GLLB-SC run on WMoSSe3 [P3m1, No. 156], -1% biaxial strain in the (0001) plane finished: calculated smallest valence-to-conduction band gap at the same k-point = 1.959 eV